First-principles data

Fe4Ag3Pt2 (Imm2) / PET-OMat-S (machine-learned potential) (remark: without LO-TO splitting) / highest Γ-point phonon frequency: 221 cm⁻¹
GeS4Zn3 (Pmm2, #25) / SevenNet-l3i5 (machine-learned potential) / E_f: -0.57 eV/atom
GeSSe (P-4m2, #115) / r2SCAN+D3(BJ) (remark: doubtful: the cell is unstable against strain in DFT) / Voigt–Reuss–Hill shear modulus: 17.82 GPa / E_Hill: 45.28 GPa / C11: 140.5 GPa / C12: -0.99 GPa / C13: 13.68 GPa / C33: 28.75 GPa
BiLu4P3 (Pm-3m, #221) / SOGGA11 / E_f: -1.52 eV/atom
HfLiScSe4 (Imma, #74) / r²SCAN / theoretical density: 5.356 g/cm3 / avg. NN distance r_NN: 2.564 Å / length of lattice vector a: 7.780 Å / b-axis length: 7.861 Å / cell parameter along the c axis: 11.08 Å / average nearest-neighbor distance at the 4-coordinate Li site: 2.523 Å
Al2BaHf2O8 (P-3, #147), in the unit cell of BaAl2Ti2O8 / HSEsol / electron effective mass: 0.49 m₀
infinite-layer CuO2Sr (P4/mmm, #123), ε_[001] = -0.75%, uniaxial / GGA-PBEsol / mean atomic volume: 12.9 Å3/atom
CPbY3 (Pm-3m, #221), biaxially strained by -1.6% in the (110) plane / r²SCAN / mean atomic volume: 23.1 Å3/atom
Co2Ni7 (P-31m, #162) / EAM (force field) / Voigt–Reuss–Hill shear modulus: 80.37 GPa / E_Hill: 209.8 GPa / C11: 313.0 GPa / C12: 125.3 GPa / C13: 100.3 GPa / C33: 336.5 GPa
La3YLu2O9 (P3m1) / HSE06 / theoretical energy band gap: 5.38 eV
MgLa2CrO6 (R-3) / r²SCAN / reflectance at 589 nm: 15.34 % / refractive index at 589 nm: 2.257 / extinction coefficient k at 589 nm: 0.234 / refractive index at 193 nm: 2.347 / extinction coefficient k at 193 nm: 1.228
Ag6InNi3Sb (Cm, #8), ε_[010] = +0.5%, uniaxial / GGA-PBEsol / DOS within ~0.4 eV of E_F: 0.522 states/eV per atom / strain energy: 0.069 meV/atom / axial stress under uniaxial loading (tensile positive): 0.163 GPa
CuLiPRb (P21/m, #11) / HSE06 / theoretical energy band gap: 1.30 eV
Ce3Ni2B2N3 (I4/mmm), +0.5% biaxial strain in the (001) plane / HSE06 / DOS within ~0.2 eV of E_F: 0.548 states/eV per atom
CoGe2IrTa2 (Pmc21, #26), +2.4% biaxial strain in (100), no Poisson relaxation / GGA-PBEsol / strain energy: 26.70 meV/atom / mean in-plane stress σ_∥ (positive = tensile): 11.76 GPa
Co3Ge4Pd (C2/m, #12) / HSE12s / DOS within ~0.2 eV of E_F: 0.245 states/eV per atom
BaILuO6 (P312, #149) / HSE06 / theoretical energy band gap: 4.00 eV
AgScSe4Zn2 (Pm, #6) / GGA-PBEsol / E_f: -0.75 eV/atom
Cd3SSn3Te5 (Cm, #8) / GGA-PBEsol / theoretical density: 6.806 g/cm3 / avg. NN distance r_NN: 2.894 Å / length of lattice vector a: 22.07 Å / b-axis length: 4.281 Å / cell parameter along the c axis: 7.397 Å / conventional unit cell angle β: 107.8 deg
Ge4Ni4Ti3 (Immm, #71), biaxially strained by -1% in the (001) plane / PET-OMat-S (machine-learned potential) / mean atomic volume: 13.8 Å3/atom
AuO2Y (R-3m, #166) / GGA-PBEsol / mean atomic volume: 16.2 Å3/atom
MoRh2Co (Cmcm) / MACE-MPA-0 (machine-learned potential) / Voigt–Reuss–Hill shear modulus: 136.9 GPa / E_Hill: 352.6 GPa / polycrystalline Poisson's ratio ν (Hill average): 0.287 / speed of sound (longitudinal, polycrystalline): 6.443 km s⁻¹ / polycrystalline transverse sound velocity: 3.518 km s⁻¹ / elastic Debye temperature θ_D: 490.2 K
cesium diuranate (C2/m, #12), biaxially strained by +2.25% in the (001) plane / r²SCAN / minimum optical phonon frequency ω_min at the Γ point (imaginary modes negative): 41.90 cm⁻¹ / mean electronic dielectric constant ε_∞: 3.700 / n_avg (long-wavelength limit, mean over directions): 1.924
beta-cristobalite silicon dioxide (I-42d, #122), +2.4% biaxial strain in (100), no Poisson relaxation / PET-MAD-S 1.6 (machine-learned potential) / strain energy: 5.688 meV/atom / mean in-plane stress σ_∥ (positive = tensile): 2.590 GPa